Simulation summary

| crystal | space group | case | method | result |
|---|---|---|---|---|
| In₄AlN₃Sb₂ | Cm | - | r2SCAN | mass density 6.196 g/cc; mean NN distance 2.218 Å; cell length a 11.60 Å; unit-cell edge length b 3.339 Å; cell length c 11.54 Å; lattice parameter β (conventional cell) 112.3 deg |
| Zr₃Se | Cmcm | - | r2SCAN | mass density 7.032 g/cc; mean NN distance 2.792 Å; cell length a 3.691 Å; unit-cell edge length b 10.32 Å; cell length c 8.744 Å; average Zr-site bond length (first coordination sphere) 3.093 Å |
| PbCuSeF | P4/nmm | - | HSE06 | mass density 8.227 g/cc; mean NN distance 2.536 Å; cell length a 4.048 Å; cell length c 9.085 Å; average Pb-site bond length (4 nearest neighbors) 2.538 Å |
| TaMo₃Te₈ | Imm2 | - | r2SCAN+rVV10 | mass density 7.896 g/cc; mean NN distance 2.734 Å; cell length a 3.588 Å; unit-cell edge length b 28.12 Å; cell length c 6.209 Å; average Te-site bond length (3 nearest neighbors) 2.743 Å |
| TiCoIrCu | P4₂22 | - | r2SCAN | mass density 11.43 g/cc; mean NN distance 2.546 Å; cell length a 5.933 Å; cell length c 5.983 Å; average Cu-site bond length (8 nearest neighbors) 2.566 Å |
| pyrochlore yttrium ruthenate | - | -2% biaxial strain in the (001) plane | r2SCAN | mass density 6.370 g/cc; mean NN distance 2.042 Å; smallest first-neighbour distance of oxygen 1.986 Å; maximum first-shell bond length around oxygen 2.184 Å; ε⊥ (normal to the (001) plane) 1.762 % |
| Sc₂PdAl₄Ge₂ | I4/mmm | - | r2SCAN | mass density 4.662 g/cc; mean NN distance 2.592 Å; cell length a 4.112 Å; cell length c 18.94 Å; average Pd-site bond length (8 nearest neighbors) 2.493 Å |
| Hf₆CuGa₂ | P6̄2m | - | r2SCAN | mass density 12.19 g/cc; mean NN distance 2.772 Å; cell length a 7.698 Å; cell length c 3.381 Å; average Cu-site bond length (6 nearest neighbors) 2.620 Å |
| Hf₆NiBi₂ | P6̄2m | - | r2SCAN | mass density 13.40 g/cc; mean NN distance 2.828 Å; cell length a 7.772 Å; cell length c 3.666 Å; average Ni-site bond length (6 nearest neighbors) 2.586 Å |
| AuRhS₂ | P2/c | - | PBEsol | mass density 8.396 g/cc; mean NN distance 2.314 Å; cell length a 6.756 Å; unit-cell edge length b 3.527 Å; cell length c 6.111 Å; lattice parameter β (conventional cell) 98.61 deg |
| ordered Bi₂S₀.₅Se₀.₅Te₂ | R3m | - | r2SCAN+rVV10 | mass density 7.476 g/cc; mean NN distance 3.025 Å; cell length a 4.288 Å; cell length c 60.97 Å; average Bi-site bond length (6 nearest neighbors) 3.066 Å |
| Mg4PdCu2 | R-3m | - | r2SCAN | mass density 4.557 g/cc; mean NN distance 2.677 Å; cell length a 4.423 Å; cell length c 21.34 Å; average Cu-site bond length (11 nearest neighbors) 2.793 Å |